DFT results

Si₀.₅Ge₀.₅(100)-(2×1) with one H per dimer atom, after substituting F for 6.5 H per nm², removal of one surface atom as SiF3(g), lateral cell area of 1.23 nm²; r2SCAN+rVV10 (remark: not checked against measurements; a rebuilt layer, which a real surface needn't reach; an upper bound; one random arrangement of the alloy); E_removal (easiest site found, any ligands from the surface): 2.78 eV